## AgHg2InSe2S2 (Fmm2)
PBEsol results
bulk modulus K: 57 GPa

## Al<sub>2</sub>Ga<sub>3</sub>InP<sub>6</sub> (Pmm2)
PBEsol results
bulk modulus K: 82 GPa

## PbSSe<sub>2</sub>TeZn<sub>3</sub> (Cm)
PET-OMat-S (machine-learned potential) results
bulk modulus K: 38 GPa

## AsNaSn (R3m)
MACE-MPA-0 (machine-learned potential) results
bulk modulus K: 29 GPa

## CdCuInS<sub>3</sub> (Cm)
r²SCAN results
bulk modulus K: 68 GPa

## LiRbSbTl (R3m)
PET-OMat-S (machine-learned potential) results
bulk modulus K: 15 GPa

## As<sub>2</sub>CaCu<sub>2</sub> (P-3m1)
PBEsol results
bulk modulus K: 76 GPa

## half-Heusler HfPtGe (F-43m)
HSE06 results
bulk modulus K: 166 GPa

## InY4Ga3 (P4/mmm)
PET-OMat-S (machine-learned potential) results
bulk modulus K: 63 GPa

## LaLi<sub>2</sub>LuTe<sub>4</sub> (P2/m)
PET-MAD-S 1.6 (machine-learned potential) results
bulk modulus K: 34 GPa

## YAlTe2 (Pm)
r²SCAN results
bulk modulus K: 53 GPa

## Al<sub>5</sub>Zn<sub>3</sub> (Cmmm)
HSE06 results
bulk modulus K: 78 GPa

## Y2Zn2Te (P-6m2)
PET-OMat-S (machine-learned potential) results
bulk modulus K: 60 GPa

## AlN<sub>7</sub>Sc<sub>6</sub> (R-3)
PBEsol results
bulk modulus K: 216 GPa

## Al<sub>2</sub>CaNi<sub>2</sub>Pt (Cmmm)
PBEsol results
bulk modulus K: 127 GPa

## PSeTi (Immm)
PET-OMat-S (machine-learned potential) results
bulk modulus K: 101 GPa